- GaRbBr$_6$ (space group P1, triclinic): PBEsol (remark: without LO-TO splitting) highest phonon wavenumber at q = 0 (without LO–TO splitting) 275 cm⁻¹
- HgCd$_3$S$_2$Te$_2$ (space group R3m, rhombohedral): MACE-MPA-0 (machine-learned potential) (remark: without LO-TO splitting) highest phonon wavenumber at q = 0 (without LO–TO splitting) 247 cm⁻¹
- Ru$_2$Pu (space group P6$_3$/mmc, hexagonal): MACE-MPA-0 (machine-learned potential) (remark: without LO-TO splitting) highest phonon wavenumber at q = 0 (without LO–TO splitting) 238 cm⁻¹
- WCo4Al3 (space group I4/mmm): PBEsol (remark: without LO-TO splitting) highest phonon wavenumber at q = 0 (without LO–TO splitting) 387 cm⁻¹
- Ga$_2$AsBi (space group I$\bar{4}$2d, tetragonal): PET-OMAD-S (machine-learned potential) (remark: without LO-TO splitting) highest phonon wavenumber at q = 0 (without LO–TO splitting) 239 cm⁻¹
- InPd$_2$Hf (space group P4/mmm, tetragonal), biaxial ε$_∥$ = +0.8%, (001) plane: PBEsol (remark: without LO-TO splitting) highest phonon wavenumber at q = 0 (without LO–TO splitting) 167 cm⁻¹
- TaSn$_2$InO$_6$ (space group Fm$\bar{3}$m, cubic): SevenNet-0 (machine-learned potential) (remark: without LO-TO splitting) highest phonon wavenumber at q = 0 (without LO–TO splitting) 838 cm⁻¹
- CoLi$_2$Sr$_2$O$_2$Se$_2$ (space group I4/mmm, tetragonal): SevenNet-l3i5 (machine-learned potential) (remark: doubtful: it relaxed to a cell whose proportions differ from the given one's by over 8%; without LO-TO splitting) highest phonon wavenumber at q = 0 (without LO–TO splitting) 417 cm⁻¹